First-principles data

Task: estimate the PBEsol result for ordered LaTe0.5S0.5 [No. 166].
Answer: density of states within about 0.2 eV of the Fermi level 0.398 states/eV per atom, mean Fermi velocity 3.755 10⁵ m/s, shear modulus (Hill average) 35.11 GPa, Young's modulus (Hill average) 90.72 GPa, elastic constant C11 116.6 GPa and elastic constant C12 41.50 GPa

Q: What does HSE06 give for Ag2CuBiO4 [No. 1]?
A: The density of states within about 0.2 eV of the Fermi level is 0.192 states/eV per atom.